Computed values

With r²SCAN with HSE06's shift, we obtain for glassy AsS3 (remark: a learned potential made the glass) a refractive index at a wavelength of 1550 nm of 2.250.

With r²SCAN with HSE06's shift, we obtain for glassy GeAsTeSe (atomic ratio Ge:As:Te:Se = 48:11:27:14) (remark: a learned potential made the glass) a refractive index at a wavelength of 1550 nm of 4.597.

Calculations on glassy SiTe (atomic ratio Si:Te = 48:52) with r²SCAN with HSE06's shift (remark: a learned potential made the glass) yield a refractive index at a wavelength of 1550 nm of 3.128.

With r²SCAN with HSE06's shift, we obtain for glassy GeSiTeSe (atomic ratio Ge:Si:Te:Se = 6:10:49:35) (remark: a learned potential made the glass) a refractive index at a wavelength of 1550 nm of 3.488.